Simulation summary

Within HSE06 ΔSCF on r²SCAN geometries, an In atom (with a share of the trapped electrons; neighbours O at 2.06, 2.13, 2.29 and 2.40 Å; nearest metal In at 2.76 Å; 2.03 Å from the defect) at an O vacancy (charge 0; the missing O was bonded to 4 In; nearest metals In at 2.0 Å, In at 2.1 Å, In at 2.5 Å, In at 2.5 Å and Ga at 3.5 Å) in low-density non-crystalline InGaZnO4 (mass density 5.53 g/cm³) (remark: not checked against measurements; a learned potential made the glass) is found to have a core-level In 3d binding-energy shift (relative to its element's mean in the defect-free film) of -0.38 eV.